First-principles data

formula & space group & system & theory & remark & formation enthalpy [eV] \\
\hline
monoclinic Ag4 Au3 Sn2 & C2/m & neutral Sn_Ag (next to 4 Ag, 4 Au and 4 Sn), 36-atom supercell, referenced to the pure elements & HSE06 hybrid DFT & doubtful: it includes the strain energy of another functional's geometry & 0.5 \\
Ir5Co7 & Pmm2 & neutral Ir vacancy (site 1 of 5), 48-atom cell, Ir-rich & r²SCAN+rVV10 & doubtful: it includes the strain energy of another functional's geometry & 2.4 \\
triclinic Mo3 Se4 Ta1 Te4 & P1 & neutral V_Se (site 2 of 4), 24-atom supercell, referenced to the pure elements & rVV10 & doubtful: it relaxed to a cell whose proportions differ from the given one's by over 8% & 2.6 \\
triclinic O9 S2 U1 & P-1 & neutral V_O (site 4 of 9), 24-atom supercell, referenced to the pure elements & r2SCAN meta-GGA & - & 2.5 \\
tetragonal As1 Mn1 O1 Sc1 & P4/nmm & neutral Sc_i, 32-atom supercell, referenced to the pure elements & HSE06 hybrid DFT & doubtful: it includes the strain energy of another functional's geometry & 1.5 \\
BaIrPtGa2 & P4/nmm & neutral Ga-on-Ir antisite, 30-atom cell, from the pure elements & r²SCAN+SOC & doubtful: it includes the strain energy of another functional's geometry & 0.6 \\
tetragonal Al1 Mg3 Pd4 & I4/mmm & neutral Pd_Mg (14-fold site), 32-atom supercell, referenced to the pure elements & DFT (PBEsol) & - & 0.7 \\
rhombohedral Ag2 Al2 Cu3 & R3m & neutral V_Cu (next to 6 Al and 6 Cu), 28-atom supercell, referenced to the pure elements & DFT (PBEsol) & - & 0.9 \\
rhombohedral Al3 In1 P4 & R3m & neutral V_P (site 1 of 4), 32-atom supercell, referenced to the pure elements & HSE06 hybrid DFT & doubtful: it includes the strain energy of another functional's geometry & 2.6 \\
Pd5AgZn4 & P4/mmm & neutral Zn-on-Pd antisite (13-fold site), 40-atom cell, from the pure elements & r2SCAN meta-GGA & - & 0.6 \\
tetragonal Co4 Fe3 Pt1 & I4/mmm & neutral Co_Pt, 32-atom supercell, referenced to the pure elements & DFT-LDA & doubtful: it includes the strain energy of another functional's geometry & 0.8 \\
Ta2Nb6AsP7 & Pm & neutral P vacancy (site 1 of 7), 32-atom cell, from the pure elements & HSE06 hybrid DFT & doubtful: it includes the strain energy of another functional's geometry & 4.6 \\
ZrAgAl & P31m & neutral Ag vacancy (next to 6 Al and 3 Zr), 27-atom cell, from the pure elements & MS-B86bl & doubtful: it includes the strain energy of another functional's geometry & 1.2 \\
orthorhombic CaZrF6 (calcium zirconium hexafluoride) & Cmme & neutral Ca_Zr, 32-atom supercell, referenced to the pure elements & r²SCAN+D3(BJ) & doubtful: the cell's symmetry or starting geometry may have kept it from a lower structure & 9.6 \\
monoclinic C5 Si4 Ti1 & Cm & neutral V_C (site 4 of 5), 30-atom supercell, referenced to the pure elements & MACE-MPA-0 (machine-learned potential) & - & 1.3 \\
La2Pt4GaAl3 & P-4m2 & neutral H interstitial, 40-atom cell, from the pure elements & DFT (PBEsol) & - & -0.2 \\
tetragonal VO (vanadium(II) oxide) & P4/nmm & neutral H_i, 32-atom simulation cell, O-rich chemical potentials & vdW-DF2 & doubtful: the cells may differ in a second way, such as a distortion that only some of them made, so their differences needn't come from the stated change & -0.4 \\
tetragonal Al2 Ba1 Pt2 & P4/nmm & neutral V_Ba, 30-atom supercell, referenced to the pure elements & DFT (PBEsol) & - & 3.1 \\
orthorhombic Co1 V15 & Cmmm & neutral Va_V (site 3 of 7), 32-atom simulation cell, Co-rich chemical potentials & DFT-LDA & doubtful: it includes the strain energy of another functional's geometry & 2.6 \\
rhombohedral La3 Mo1 O6 & R-3 & neutral V_O (next to 1 Mo), 40-atom supercell, referenced to the pure elements & HSE06 hybrid DFT & not the ground state & 6.0 \\
Se6 Ti2 Zr1 & - & neutral V_Ti in a sheet, 27-atom supercell, referenced to the pure elements & vdW-DF2 & doubtful: it includes the strain energy of another functional's geometry & 4.6 \\
Ga5Al2As3Sb4 & Imm2 & neutral Ga-on-Sb antisite (next to 2 Al and 2 Ga), 28-atom cell, from the pure elements & DFT-LDA & doubtful: it includes the strain energy of another functional's geometry & 1.5 \\
triclinic As1 Ga2 In2 P3 & P1 & neutral Ga_In (site 1 of 4), 32-atom supercell, referenced to the pure elements & DFT (PBEsol) & - & -0.4 \\
cubic Fe1 Mg1 Pt1 Rh1 & F-43m & neutral V_Mg, 32-atom supercell, referenced to the pure elements & DFT (PBEsol) & - & 2.1 \\